According to DFT-r2SCAN, crystalline PdZn on amorphous HfSiO4 (remark: a learned potential made the glass) has a metal work function after separation from the dielectric of 4.698 eV and an unrelaxed work of separation of 0.507 J m⁻². At the r2SCAN+rVV10 level, the NbC (110) (rock salt structure)/Cr (110) interface shows a separation work of 4.41 J m⁻², an effective work of adhesion min(W_sep, 2γ_metal) of 4.41 J m⁻², a wetting angle of 66 degrees and an interfacial distance of 1.74 Å. According to DFT-r2SCAN, crystalline MoN on amorphous HfSiO4 (remark: a learned potential made the glass; this method failed its lab check) has an effective gate work function φm,eff of 4.128 eV. According to HSE06 + spin-orbit coupling, Al0.25Ga0.75As0.75P0.25/GaAs0.75P0.25 on Al0.9375Ga0.0625As(001) has a conduction band offset Ec(GaAs₀.₇₅P₀.₂₅) − Ec(Al₀.₂₅Ga₀.₇₅As₀.₇₅P₀.₂₅) of -0.154 eV, a valence band offset Ev(Al₀.₂₅Ga₀.₇₅As₀.₇₅P₀.₂₅) − Ev(GaAs₀.₇₅P₀.₂₅) of -0.149 eV, a computed energy gap of Al₀.₂₅Ga₀.₇₅As₀.₇₅P₀.₂₅ of 1.771 eV and a computed energy gap of GaAs₀.₇₅P₀.₂₅ of 1.468 eV. At the r2SCAN with HSE06 band edges level, crystalline Hf on amorphous Al2O3 (remark: a learned potential made the glass; doubtful) shows an EF − Ev at the interface of 4.625 eV. At the r2SCAN with hybrid band edges level, a-Si₀.₈In₀.₂O₁.₉/4H-SiC (remark: a learned potential made the glass) shows a valence band offset Ev(4H-SiC) − Ev(Si₀.₈In₀.₂O₁.₉) of 3.006 eV. According to r2SCAN with HSE06 band edges, a RhPb contact on 6H-SiC (0001̄) (remark: this method failed its lab check) has an Ec − EF at the interface of 0.91 eV and an EF − Ev at the interface of 2.00 eV. According to r2SCAN with HSE06 band edges, a CoIn₂ contact on 4H-SiC (0001̄) (remark: this method failed its lab check) has an Ec − EF at the interface of 2.06 eV and an EF − Ev at the interface of 1.07 eV. According to HSE06 + spin-orbit coupling, an Al₀.₆₈₇₅Ga₀.₃₁₂₅As₀.₄₃₇₅Sb₀.₅₆₂₅/InP heterostructure (substrate: InP(001)) has a conduction band offset Ec(InP) − Ec(Al₀.₆₈₇₅Ga₀.₃₁₂₅As₀.₄₃₇₅Sb₀.₅₆₂₅) of -0.746 eV, a valence band offset Ev(Al₀.₆₈₇₅Ga₀.₃₁₂₅As₀.₄₃₇₅Sb₀.₅₆₂₅) − Ev(InP) of 0.648 eV, a computed energy gap of Al₀.₆₈₇₅Ga₀.₃₁₂₅As₀.₄₃₇₅Sb₀.₅₆₂₅ of 1.483 eV and a computed energy gap of InP of 1.384 eV. At the a dielectric-dependent hybrid + spin-orbit coupling level, a Ca₀.₅Pb₀.₅Zr₀.₇₅Sn₀.₂₅O₃/Ba₀.₅Sr₀.₅TiO₃ heterostructure (substrate: Ca₀.₅Pb₀.₅Zr₀.₇₅Sn₀.₂₅O₃(001)) shows a valence band offset Ev(Ca₀.₅Pb₀.₅Zr₀.₇₅Sn₀.₂₅O₃) − Ev(Ba₀.₅Sr₀.₅TiO₃) of 0.506 eV, a computed energy gap of Ca₀.₅Pb₀.₅Zr₀.₇₅Sn₀.₂₅O₃ of 4.429 eV and a computed energy gap of Ba₀.₅Sr₀.₅TiO₃ of 3.125 eV. According to r2SCAN+rVV10, the monoclinic HfZrO₄ (001)/cubic TiC (100) interface (remark: an idealized interface; this method failed its lab check) has an inverse interface capacitance 1/Ci (ions relaxed) of 0.5 m²/F and an extra SiO₂-equivalent thickness with electronic and lattice screening of 0.2 Å. According to r2SCAN+rVV10, the hexagonal MoN (101̄0)/tetragonal AgIn₅Se₈ (001) interface has a shortest interfacial contact distance of 2.24 Å and a dipole-induced potential shift at the interface of -0.95 eV. At the r2SCAN+rVV10 level, Co(0001) on B-ended TiB2(0001) (aluminium diboride structure) (remark: this method failed its lab check) shows a separation work of 4.96 J m⁻², an effective work of adhesion min(W_sep, 2γ_metal) of 4.96 J m⁻² and a wetting angle of 19 degrees. At the HSE06 + spin-orbit coupling level, AlAs0.0625P0.9375/GaAs0.0625P0.9375 on GaP(001) shows a conduction band offset Ec(GaAs₀.₀₆₂₅P₀.₉₃₇₅) − Ec(AlAs₀.₀₆₂₅P₀.₉₃₇₅) of 0.607 eV, a valence band offset Ev(AlAs₀.₀₆₂₅P₀.₉₃₇₅) − Ev(GaAs₀.₀₆₂₅P₀.₉₃₇₅) of -0.588 eV, a computed energy gap of AlAs₀.₀₆₂₅P₀.₉₃₇₅ of 2.135 eV and a computed energy gap of GaAs₀.₀₆₂₅P₀.₉₃₇₅ of 2.154 eV. According to r2SCAN+rVV10 with HSE06 band edges, trigonal GaPO₄ (101̄2) contacted by tetragonal W₅Si₃ (110) (remark: this method failed a lab check: a barrier's change between two metals on one substrate) has an Ec − EF at the interface of 2.59 eV and an EF − Ev at the interface of 4.13 eV. At the r2SCAN+rVV10 level, R-3m Sb(0001) on Pm-3m VIr3(110) shows an ideal work of separation (W_sep) of 3.25 J m⁻², a shortest interfacial contact distance of 2.66 Å and a work function difference (Sb minus VIr₃) of -0.43 eV. According to DFT-r2SCAN, a largely disordered Sc₃Ni/a-HfO₂ gate stack, interfacial oxygen 4.5 nm⁻² (remark: a learned potential made the glass; this method failed its lab check) has an effective gate work function φm,eff of 3.576 eV. According to DFT-HSE06, Ga-doped type-B CoSi₂/Si(111) interface (Ga on Si site) (1.95 x 10^14 cm^-2) (remark: an idealized interface; the same calculation in r2SCAN failed its lab check) has an electron injection barrier at the contact of 0.78 eV and a p-type SBH of 0.38 eV. According to r2SCAN with hybrid band edges, a-HfO₂/InSb (remark: a learned potential made the glass; this method failed its lab check) has a conduction band offset Ec(HfO₂) − Ec(InSb) of 3.349 eV and a valence band offset Ev(InSb) − Ev(HfO₂) of 2.868 eV. At the r2SCAN+rVV10 level, the monoclinic CuAl (001)/tetragonal PrOI (001) interface shows a shortest interfacial contact distance of 2.93 Å and a dipole-induced potential shift at the interface of 0.76 eV. At the r2SCAN+rVV10 level, the Y₂SiO₅ (001) (X2 oxyorthosilicate structure)/CuAu (101) interface (remark: this method failed a lab check: a work of adhesion's change between two substrates) shows a separation work of 0.86 J m⁻², an effective work of adhesion min(W_sep, 2γ_metal) of 0.86 J m⁻² and a wetting angle of 113 degrees. At the DFT-r2SCAN level, Ti2N on 6H-SiC(000-1) shows a specific interfacial energy of 1.95 J m⁻². At the r2SCAN+rVV10 with HSE06 band edges level, Im-3m Fe(100) on P-4m2 InGaSb2(001) [zincblende (100)] (remark: this method failed a lab check: a barrier's change between two metals on one substrate) shows an Ec − EF at the interface of 0.18 eV and an EF − Ev at the interface of -0.07 eV. At the HSE06 + spin-orbit coupling level, In0.0625Al0.4375Ga0.5As0.6875Sb0.3125/In0.4375Al0.5625As on InP(110) shows a conduction band offset Ec(In₀.₄₃₇₅Al₀.₅₆₂₅As) − Ec(In₀.₀₆₂₅Al₀.₄₃₇₅Ga₀.₅As₀.₆₈₇₅Sb₀.₃₁₂₅) of -0.131 eV, a valence band offset Ev(In₀.₀₆₂₅Al₀.₄₃₇₅Ga₀.₅As₀.₆₈₇₅Sb₀.₃₁₂₅) − Ev(In₀.₄₃₇₅Al₀.₅₆₂₅As) of 0.419 eV, a computed energy gap of In₀.₀₆₂₅Al₀.₄₃₇₅Ga₀.₅As₀.₆₈₇₅Sb₀.₃₁₂₅ of 1.210 eV and a computed energy gap of In₀.₄₃₇₅Al₀.₅₆₂₅As of 1.497 eV. According to r2SCAN+rVV10, the cubic GaP (110)/tetragonal CuGaS₂ (110) heterojunction (remark: this method missed its lab check) has a conduction band offset Ec(GaP) − Ec(CuGaS₂) of 0.34 eV. According to a dielectric-dependent hybrid + spin-orbit coupling, a SrZrO₃/PbZr₀.₂₅Hf₀.₇₅O₃ heterostructure (substrate: PbZr₀.₂₅Hf₀.₇₅O₃(001)) has a valence band offset Ev(SrZrO₃) − Ev(PbZr₀.₂₅Hf₀.₇₅O₃) of -1.272 eV, a computed energy gap of SrZrO₃ of 5.923 eV and a computed energy gap of PbZr₀.₂₅Hf₀.₇₅O₃ of 3.499 eV. According to r2SCAN+rVV10 with HSE06 band edges, the SrF₂ (111) (fluorite structure)/Pd (001) interface has an Ec − EF at the interface of 4.11 eV. According to DFT-r2SCAN, InP3 on 6H-SiC(0001) has a specific interfacial energy of 1.68 J m⁻². According to r2SCAN with HSE06 band edges, an Yb₃Si₅ contact on SiGe (110) has an Ec − EF at the interface of 0.59 eV and an EF − Ev at the interface of 0.45 eV. According to r2SCAN with HSE06 band edges, an AuSn contact on GaAs (110) (remark: this method failed its lab check) has an Ec − EF at the interface of 0.73 eV and an EF − Ev at the interface of 0.49 eV. According to DFT-r2SCAN, a Re contact on 6H-SiC (0001) has a specific interfacial energy of 1.88 J m⁻². At the r2SCAN+rVV10 level, Amm2 BaTiO3(010) on R-3c AlF3(10-14) shows an ideal work of separation (W_sep) of 1.37 J m⁻², a shortest interfacial contact distance of 1.82 Å and a dipole-induced potential shift at the interface of -3.05 eV.